Computed values

formula; space group; case; functional; remark; result
orthorhombic As2SO6; P21212, orthorhombic; F(O), 4c position, (x, y, z) = (0.09, 0.24, 0.87); r2SCAN+rVV10 with HSE06 band edges; further charges may be stable; "(+/-) CTL above the VBM 3.05 eV; (+/-) CTL below the CBM 2.74 eV"
ScCo6Ge4; P-6m2; (10-10) surface, ending in half a plane of Sc over 2 Co; r²SCAN; -; vacuum work function 3.85 eV
tetragonal KAgSe; P4/nmm, tetragonal; (100) facet, KAgSe termination above KAgSe; r2SCAN+rVV10; -; "filled surface-state position with respect to the VB maximum 0.27 eV; directionally averaged tensile surface stress 0.1 N/m"
orthorhombic PrRe4Si2; Cmmm, orthorhombic; (001) facet, PrRe2 termination above Re2Si2; r²SCAN; -; vacuum work function 3.89 eV
Cs3NaPt2(CN)8·3H2O; C2/c; (11-1) surface, ending in N over N and C, from the bulk band edges; r2SCAN+rVV10; -; ionisation energy 5.76 eV
hexagonal DyCuPb; P63mc, hexagonal; (10-10) facet, CuPb termination above 2 Dy; r²SCAN; -; "change in distance of the outermost Cu atoms from the slab midplane on relaxation -0.17 Å; change in distance of the outermost Pb atoms from the slab midplane on relaxation 0.18 Å"
WN2; Fd-3m; interstitial N; r2SCAN with HSE06 band edges; further charges may be stable; "(+/0) CTL above the VBM 0.76 eV; (+/0) CTL below the CBM 0.62 eV"
cubic Laves phase ZrZn2; -; (100) facet, half a plane of Zr termination above 2 Zn; r²SCAN; -; vacuum work function 3.64 eV